Calculated properties

## Cd3GaO4 (Pmn21), (010) surface
r2SCAN meta-GGA results
ionization potential: 4.6 eV

## HoTaO4 (C2/c), (010) surface
r2SCAN meta-GGA results
remark: 4f levels left out
ionization potential: 8.0 eV

## (10-1)-oriented O6Si2Ti surface (C2/c, monoclinic)
r2SCAN+rVV10 results
ionization potential: 7.1 eV

## (0001)-oriented Cs4P2Zn surface (R-3m, rhombohedral)
r2SCAN meta-GGA results
ionization potential: 1.9 eV

## (10-14)-oriented ClCuO2Sr2 surface (R-3m, rhombohedral)
r2SCAN+rVV10 results
ionization potential: 3.7 eV

## (001)-oriented HfN4Zr2 surface (Pnma, orthorhombic)
r2SCAN meta-GGA results
ionization potential: 5.4 eV

## Cu3VSe4 (copper vanadium selenide) (P-43m, cubic), (100) face
r2SCAN meta-GGA results
ionization potential: 4.5 eV

## Cd2ZnS3 (Imm2), (100) surface
r2SCAN+rVV10 results
ionization potential: 6.3 eV

## (011)-oriented GaInO5Sn surface (Pnma, orthorhombic)
r2SCAN meta-GGA results
ionization potential: 6.6 eV

## (102)-oriented OPrSbZn surface (P4/nmm, tetragonal)
r2SCAN+rVV10 results
remark: 4f levels left out
ionization potential: 3.6 eV

## Ba3Sc2O6 (I4/mmm), (001) surface
r2SCAN meta-GGA results
ionization potential: 4.0 eV

## (100)-oriented BiGaO4 surface (I41md, tetragonal)
r2SCAN+U+rVV10 results
ionization potential: 7.9 eV

## (110)-oriented O10Sn3Ti2 surface (P-421m, tetragonal)
r2SCAN meta-GGA results
ionization potential: 7.7 eV

## (001)-oriented O5Pb3Ti surface (Pmmn, orthorhombic)
r2SCAN meta-GGA results
ionization potential: 5.6 eV

## (11-20)-oriented Mn3O6W surface (R-3, rhombohedral)
r2SCAN+U+rVV10 results
ionization potential: 4.8 eV

## KGeIO6 (P312), (0001) surface
r2SCAN meta-GGA results
ionization potential: 5.5 eV

## (102)-oriented famatinite Ga0.75Al0.25As surface
r2SCAN meta-GGA results
ionization potential: 5.3 eV

## (102)-oriented AsPSiZn surface (I212121, orthorhombic)
r2SCAN meta-GGA results
ionization potential: 5.4 eV

## (110)-oriented chalcopyrite copper indium ditelluride surface
r2SCAN+rVV10 results
ionization potential: 4.8 eV

## Li2Ga3SbO8 (P4332), (100) surface
r2SCAN meta-GGA results
ionization potential: 6.5 eV

## (100)-oriented GeO5PV surface (Pna21, orthorhombic)
r2SCAN meta-GGA results
ionization potential: 4.4 eV

## Cd2GeO4 (cadmium orthogermanate) (R-3, rhombohedral), (11-20) face
r2SCAN meta-GGA results
ionization potential: 7.2 eV

## Gd3Al5O12 (gadolinium aluminium garnet) (Ia-3d, cubic), (110) face
r2SCAN meta-GGA results
ionization potential: 6.5 eV

## ZnBe2S3 (Cc), (010) surface
r2SCAN meta-GGA results
ionization potential: 6.5 eV